Simulation summary

In<sub>3</sub>Ga<sub>2</sub>Sn<sub>3</sub> intermetallic [P-1, #2] by DFT-r2SCAN → computed band gap in the presence of spin-orbit coupling 0.00 eV
CaFe4Sn6 [Fmm2] by DFT-r2SCAN → computed band gap in the presence of spin-orbit coupling 0.00 eV